Computed values

At the HSE06 with spin-orbit coupling where it matters, at 300 K level, Hf1 O4 Sn1 (space group No. 65) (carriers: electrons) shows an electron density-of-states effective mass (HSE06) of 0.36 m_e. At the HSE06 with spin-orbit coupling where it matters, at 300 K level, Al1 Ga1 N2 (space group No. 33) shows an electron density-of-states effective mass (HSE06) of 0.27 m_e. At the HSE06 with spin-orbit coupling where it matters, at 300 K level, Ca1 Hf1 N2 (space group No. 166) shows an electron density-of-states effective mass (HSE06) of 0.83 m_e. At the HSE06 with spin-orbit coupling where it matters, at 300 K level, Bi2 Ge2 O7 (space group No. 12) shows an electron density-of-states effective mass (HSE06) of 0.58 m_e. According to HSE06 with spin-orbit coupling where it matters, at 300 K, Cd1 Cu2 O4 Si1 (space group No. 82) has an electron density-of-states effective mass (HSE06) of 0.44 m_e. At the HSE06 with spin-orbit coupling where it matters, at 300 K level, F1 In1 O1 (space group No. 31) shows an electron density-of-states effective mass (HSE06) of 0.30 m_e. According to HSE06 with spin-orbit coupling where it matters, at 300 K, Al3 O7 P1 (space group No. 160) has an electron density-of-states effective mass (HSE06) of 0.43 m_e. According to HSE06 with spin-orbit coupling where it matters, at 300 K, corundum-type Mg4Ta2O9 has an electron density-of-states effective mass (HSE06) of 1.30 m_e. According to HSE06 with spin-orbit coupling where it matters, at 300 K, F2 O2 Sr2 (space group No. 12) has an electron density-of-states effective mass (HSE06) of 1.99 m_e. At the HSE06 with spin-orbit coupling where it matters, at 300 K level, perovskite ZnGeO3 (space group No. 62) shows an electron density-of-states effective mass (HSE06) of 0.27 m_e. According to HSE06 with spin-orbit coupling where it matters, at 300 K, olivine-type Cd2GeO4 (space group No. 62) has an electron density-of-states effective mass (HSE06) of 0.28 m_e. At the HSE06 with spin-orbit coupling where it matters, at 300 K level, As1 Ga1 O4 (space group No. 20) shows an electron density-of-states effective mass (HSE06) of 0.47 m_e. According to HSE06 with spin-orbit coupling where it matters, at 300 K, Be1 Ge2 N4 Zn1 (space group No. 82) has an electron density-of-states effective mass (HSE06) of 0.28 m_e. At the HSE06 with spin-orbit coupling where it matters, at 300 K level, Hf2 Mg1 O5 (space group No. 63) shows an electron density-of-states effective mass (HSE06) of 0.49 m_e. According to HSE06 with spin-orbit coupling where it matters, at 300 K, O12 Tl6 W1 (space group No. 148) has an electron density-of-states effective mass (HSE06) of 0.19 m_e. According to HSE06 with spin-orbit coupling where it matters, at 300 K, Bi2Zr4O11 (space group C2/c) has an electron density-of-states effective mass (HSE06) of 1.08 m_e. According to HSE06 with spin-orbit coupling where it matters, at 300 K, Cu2 O5 S2 Sc2 Sr3 (space group No. 139) has an electron density-of-states effective mass (HSE06) of 0.39 m_e. At the HSE06 with spin-orbit coupling where it matters, at 300 K level, Ca3 Ga4 O9 (space group No. 35) shows an electron density-of-states effective mass (HSE06) of 0.38 m_e. According to HSE06 with spin-orbit coupling where it matters, at 300 K, LuInO3 (space group Ibca) (carriers: electrons) has an electron density-of-states effective mass (HSE06) of 0.32 m_e. According to HSE06 with spin-orbit coupling where it matters, at 300 K, Ge2 H1 N3 (space group No. 36) has an electron density-of-states effective mass (HSE06) of 0.31 m_e. According to HSE06 with spin-orbit coupling where it matters, at 300 K, B2 Mg1 O6 Sn1 (space group No. 148) has an electron density-of-states effective mass (HSE06) of 0.74 m_e. According to HSE06 with spin-orbit coupling where it matters, at 300 K, geikielite (MgTiO3) (space group R-3) has an electron density-of-states effective mass (HSE06) of 16.43 m_e. According to HSE06 with spin-orbit coupling where it matters, at 300 K, O6 Ta2 Zn1 (space group No. 44) has an electron density-of-states effective mass (HSE06) of 1.18 m_e. At the HSE06 with spin-orbit coupling where it matters, at 300 K level, N3 Ta1 Zn2 (space group No. 36) shows an electron density-of-states effective mass (HSE06) of 0.87 m_e. At the HSE06 with spin-orbit coupling where it matters, at 300 K level, cubic PbTiO3 shows an electron density-of-states effective mass (HSE06) of 3.78 m_e. According to HSE06 with spin-orbit coupling where it matters, at 300 K, Ag3NSeO3 (space group R3c) has an electron density-of-states effective mass (HSE06) of 0.45 m_e. At the HSE06 with spin-orbit coupling where it matters, at 300 K level, zinc-blende BeTe (carriers: electrons) shows an electron density-of-states effective mass (HSE06) of 1.01 m_e. According to HSE06 with spin-orbit coupling where it matters, at 300 K, TiSnO4 (space group Cmmm) has an electron density-of-states effective mass (HSE06) of 0.68 m_e. According to HSE06 with spin-orbit coupling where it matters, at 300 K, Ge1 O8 Sn6 (space group No. 216) has an electron density-of-states effective mass (HSE06) of 1.21 m_e. At the HSE06 with spin-orbit coupling where it matters, at 300 K level, BaZn2O3 (space group Immm) shows an electron density-of-states effective mass (HSE06) of 0.33 m_e. At the HSE06 with spin-orbit coupling where it matters, at 300 K level, Ge3 O8 Sn1 (space group No. 71) shows an electron density-of-states effective mass (HSE06) of 0.26 m_e. At the HSE06 with spin-orbit coupling where it matters, at 300 K level, Lu3 O7 Sb1 (space group No. 63) shows an electron density-of-states effective mass (HSE06) of 0.43 m_e.